The (100) surface of Hf2ZrNi (Pnma) (8.8 Å film) was studied in r2SCAN meta-GGA, where its workfunction equals 3.58 eV.
Within DFT (PBEsol), the (110) Fe3CoNi surface (P4mm) (3.5 Å slab) is found to have a workfunction of 4.70 eV.
The (001) surface of AuSnSb (Pbca) (6.6 Å film) was studied in r2SCAN meta-GGA, where its workfunction equals 4.56 eV.
Within r2SCAN meta-GGA, a (110)-oriented film of MgPd2Cu (ca. 11 Å thick, outermost copper exchanged for gold) is found to have a workfunction of 4.43 eV.